Calculated properties

Compound & Space group & Case & Method & Remark & 295 K ordinary Hall coeff. (low field, B along a, − for electrons, + for holes) [×10⁻¹⁰ m³/C] & low-field Hall coefficient R$_0$ for H ∥ b at T = 295 K [×10⁻¹⁰ m³/C] & Initial slope dρ_H/dB of the ordinary Hall resistivity at 295 K for B ∥ c (negative if electron-like) [×10⁻¹⁰ m³/C] & Orientation-averaged normal Hall coefficient at 295 K (low field, negative for n-type conduction) [×10⁻¹⁰ m³/C] \\
\hline
orthorhombic LuPdGe (lutetium palladium germanide) & Imm2, No. 44 & r2SCAN structure, axes a < c < b & LAK + Boltzmann transport with a constant relaxation time & the same calculation in r2SCAN missed its lab check on Hall coefficients for a constant mean free path; so anisotropic that a polycrystal's value can lie far from the mean & 6.20 & 13.6 & 8.35 & 9.39 \\